Crystal; Space group; Case; Method; Result
Ta2TiC3; Pmmm; N substituting for C (site 2 of 4), 16.7% N; hybrid DFT (HSE06); D(E) averaged from about 0.4 eV below to about 0.4 eV above EF 0.260 states/eV per atom
manganese vanadium cobalt germanide MnV2Co6Ge3; Immm, #71; -; DFT (PBEsol); "D(E) averaged from about 0.4 eV below to about 0.4 eV above EF 0.801 states/eV per atom; electron spin polarization in an energy window around EF 15.90 %; VRH shear modulus G 89.04 GPa; E_VRH 235.7 GPa; max. Γ phonon freq. (computed cell) 289.7 1/cm; largest single-site spin moment (m_max) 3.239 μB"